First-principles data

Crystal; Symmetry; Theory; Result
Y3Ni4Ge2Si2; Immm; r2SCAN meta-GGA; "4p orbital population per Ge atom (occupied states) 3.1; EF-referenced center of mass of the occupied Ge 4p partial DOS -2.53 eV; 3p orbital population per Si atom (occupied states) 3.1; EF-referenced center of mass of the occupied Si 3p partial DOS -3.38 eV"
Ni2Ru3Rh6; P-1; r2SCAN meta-GGA; "3d orbital population per Ni atom (occupied states) 8.7; EF-referenced center of mass of the occupied Ni 3d partial DOS -1.96 eV; 4d orbital population per Ru atom (occupied states) 7.1; EF-referenced center of mass of the occupied Ru 4d partial DOS -3.23 eV; 4d orbital population per Rh atom (occupied states) 8.2; EF-referenced center of mass of the occupied Rh 4d partial DOS -3.21 eV"
C14H12B2F8N2O2; P21/c; r2SCAN+rVV10; "2p orbital population per C atom (occupied states) 2.7; centre of gravity of the occupied C 2p states with respect to the top of the valence band -4.71 eV; 1s orbital population per H atom (occupied states) 0.7; centre of gravity of the occupied H 1s states with respect to the top of the valence band -5.06 eV; 2p orbital population per B atom (occupied states) 0.8; centre of gravity of the occupied B 2p states with respect to the top of the valence band -5.13 eV"
HfVGa; I4/mmm; r2SCAN meta-GGA; "4p orbital population per Ga atom (occupied states) 2.6; EF-referenced center of mass of the occupied Ga 4p partial DOS -2.40 eV"